DFT results

Within rVV10, iron rhodium selenide (FeRhSe₂) (P4̄m2) is found to have a bulk elastic modulus of 46 GPa.
Within r2SCAN, the neutral point defect Va(In) (site 1 of 2) in Y₁₂In₃Al intermetallic (P4/mmm) (32-atom cell) is found to have an electronic density of states near the Fermi level (within about 0.4 eV) of 1.319 states/eV per atom.
Vanadium on the platinum site in 1T-platinum disulfide (11.1% V) was studied in r2SCAN+D3(BJ), where its lattice parameter a equals 3.541 angstrom, its c lattice constant equals 5.087 angstrom, its mean dopant-site bond length (CN = 6) equals 2.399 angstrom and its relative variation of the volume per atom equals -0.647 %.
Within PBEsol, Hf₂Nb₃C₂N₃ (C2/m) is found to have a formation energy per atom of -1.21 eV per atom.
The point defect S(O) (next to 2 Ir and 1 Ni) in iridium nickel oxide (IrNiO₄) (I4₁md) (1 in 16) was studied in PBEsol, where its electronic density of states near the Fermi level (within about 0.4 eV) equals 0.616 states/eV per atom, its spin polarization ratio near the Fermi energy equals -0.02 %, its net spin magnetisation per cell equals 3.209 μB and its highest spin magnetic moment among all atomic sites equals 0.911 μB.
Within vdW-DF-cx, SnSi₃C (Cm) is found to have an electronic density of states near the Fermi level (within about 0.4 eV) of 0.164 states/eV per atom.
Within r2SCAN+D3(BJ)-ATM, the point defect Y(Ta) in wolframite indium tantalate (1 in 4) is found to have a substitutional energy of 4.45 eV.
Within r2SCAN, the neutral point defect Zn(Ag) (11-fold site) in MgAg₅Zn intermetallic (P4/mmm) (28-atom cell) is found to have an electronic density of states near the Fermi level (within about 0.4 eV) of 0.292 states/eV per atom.
Within r2SCAN, a two-dimensional crystal of W₂SnS₅Te (Cm) (2 layers) (remark: doubtful) is found to have an ionisation energy of 5.94 eV.
Hg₂Zn₂STe₃ (Cm) was studied in HSE06, where its average volume per atom equals 29.7 Å³ per atom.
The point defect Ti(Ta) (site 3 of 3) in hafnium tantalum carbide (HfTa₃C₃) (R3m) (1 in 12) was studied in HSE06, where its substitutional energy equals -0.04 eV.
Within HSE06, the point defect Hg(Al) (next to 1 As and 3 P) in In₂Al₃P₂As₃ (Cm) (1 in 15) is found to have a computed maximum gap around the Fermi energy of 1.898 eV and a computed energy of the lowest unoccupied state relative to the highest occupied state of 0.000 eV.
Within HSE06, the point defect Pt(Pd) (site 3 of 7) in Pd₁₃Cu₃ intermetallic (Amm2) (1 in 26) is found to have an electronic density of states near the Fermi level (within about 0.4 eV) of 0.888 states/eV per atom.
The point defect Nb(Mo) in zinc molybdate (P2₁/c) (1 in 4) was studied in PBEsol, where its computed maximum gap around the Fermi energy equals 4.054 eV and its computed energy of the lowest unoccupied state relative to the highest occupied state equals 0.000 eV. In the lab, undoped ZnMoO4 (wolframite, P2/c) shows a band gap of 3.22 eV.
The point defect Ta(Zr) in NaZr₂AsTe₂ (R3̄m) (1 in 8) was studied in HSE06, where its substitutional energy equals 2.10 eV.
tin lead cadmium sulfide (Sn₂PbCdS₄) (P4/mmm) was studied in LAK (remark: doubtful: it includes the strain energy of another functional's geometry), where its energy of mixing ΔE_mix (reference states: Sn₃CdS₄ and Pb₃CdS₄, both in space group Pm3̄m) equals 2.323 meV per atom.
Within PBEsol, In₆Al₃GaP₂As₈ (C2) is found to have a computed electronic band gap of 0.39 eV.
Ag2AuVTe4 (P-42m) was studied in HSE06, where its absorption edge at α = 10 μm⁻¹ equals 2.024 eV, its R(589 nm) equals 40.67 %, its refractive index at 589 nm equals 4.333, its k at 589 nm equals 0.877, its refractive index at 193 nm equals 2.050 and its k at 193 nm equals 1.254.
Within optB88-vdW, Rb4K2AsBi (P3m1) is found to have an electronic density of states near the Fermi level (within about 0.4 eV) of 0.874 states/eV per atom.
The (11-20) surface of CeAl2Ge2 (P-3m1) (8.5 Å film) was studied in r2SCAN (remark: doubtful), where its work function equals 3.83 eV.
Hf₃ZrCo₄Ni₄In₄ (P4̄3m) was studied in HSE06, where its average volume per atom equals 15.6 Å³ per atom.
Within optB86b-vdW, a (101̄1) slab of V₂Ru intermetallic (P3̄m1) (10.7 Å film) is found to have a computed electronic band gap of 0.00 eV.
Within PBEsol, SrHgSn intermetallic (P6₃mc) is found to have a formation energy per atom of -0.64 eV per atom.
Within rev-vdW-DF2, MgZn₂S₂Se (Imm2) (remark: doubtful: it includes the strain energy of another functional's geometry) is found to have a formation energy per atom of -1.02 eV per atom.
Within r2SCAN, the point defect Bi(Sn) (site 2 of 2) in copper gallium tin oxide (CuGaSn₂O₆) (R3) (1 in 8) is found to have a lattice parameter a of 5.352 angstrom, a c lattice constant of 13.99 angstrom, a mean dopant-site bond length (CN = 6) of 2.326 angstrom and a relative variation of the volume per atom of 2.417 %.
A (110) slab of bismuth indium selenide (Bi₃InSe₆) (Cmc2₁) (8.9 Å film) was studied in PBEsol, where its surface formation energy equals 0.18 J m⁻².
ScPt₂Zn₂Ga₂ intermetallic (R3̄m) was studied in HSE06, where its electronic density of states near the Fermi level (within about 0.4 eV) equals 0.347 states/eV per atom.
Within DD-RSH-CAM, the neutral point defect Va(Sr) (10-fold site) in Sr₂OPo (P4/nmm) (32-atom cell) (remark: doubtful) is found to have a computed maximum gap around the Fermi energy of 1.779 eV.
Within HSEsol, a (0001) slab of Mg₄PdAu₂ intermetallic (R3̄m) (7.3 Å film) (remark: doubtful: it includes the strain energy of another functional's geometry) is found to have a surface formation energy of 0.88 J m⁻².
Within r2SCAN, the point defect Nb(Ti) in Ti₂V₃Fe intermetallic (R3̄m) (25% Nb) is found to have an electronic density of states near the Fermi level (within about 0.4 eV) of 0.758 states/eV per atom.
Within PBEsol+DMFT, a (110) slab of manganese ruthenium cobalt silicide (MnRuCoSi) (F4̄3m) (4.0 Å film) is found to have a largest screened d-shell local moment in the paramagnetic phase of 3.525 μB and a max. instantaneous d moment of 3.695 μB.
The point defect Ga(Cd) in lead cadmium sulfide (Pb₅CdS₆) (P3̄m1) (1 in 4) was studied in r2SCAN (remark: doubtful: the moment doesn't fit the electron count, so bands are partly filled on this k-mesh), where its net spin magnetisation per cell equals 0.778 μB and its highest spin magnetic moment among all atomic sites equals 0.213 μB.